DFT results

VTe2 (#187)
functional: HSE06
maximum local spin moment: 1.461 μ_B

WAl (#141)
functional: r2SCAN+D3(BJ)-ATM
remark: doubtful
volume per atom: 15 Å³/atom

Pb3S2Se (#15), -2.4% biaxial strain in the (001) plane
functional: PBEsol
volume per atom: 26 Å³/atom

RbNaLiP (#160)
functional: HSE06
ΔEf: -0.4 eV atom⁻¹

SrCaB4C4 (#97)
functional: r²SCAN
remark: doubtful: two programs disagree under PBEsol
phonon thermal conductivity along the c-axis at 300 K: 9.179 W/m·K

MgAl3 (Pm-3m)
functional: mBEEF
remark: doubtful
mean magnitude of the group velocity on the Fermi surface: 12.91 10⁵ m/s

FrFeF6 (#166)
functional: r2SCAN+rVV10
volume per atom: 17 Å³/atom

ZrCdGa2 (#123)
functional: LDA
D(E) averaged from about 0.2 eV below to about 0.2 eV above EF: 0.289 states/eV per atom
mean magnitude of the group velocity on the Fermi surface: 7.878 10⁵ m/s

LaAgPdIn (#160)
functional: PBEsol
ρ0λ averaged over transport directions: 12.10 10⁻¹⁶ Ω m²
ab-plane ρ × λ: 10.29 10⁻¹⁶ Ω m²
ρ × λ parallel to the c axis: 18.67 10⁻¹⁶ Ω m²
ν_VRH: 0.335
longitudinal sound velocity vl (polycrystalline): 3.460 km/s
transverse wave speed cT in a polycrystalline solid: 1.724 km/s

Al6C3TeS2 (#5)
functional: PET-OMat-S (machine-learned potential)
volume per atom: 17 Å³/atom

In2Ge2ScGaSe6 (#5)
functional: r²SCAN
average Se-site bond length (6 nearest neighbors): 2.901 Å

Al2AsSb (#25)
functional: TASK
hole conductivity effective mass (directional harmonic mean): 0.298 m_0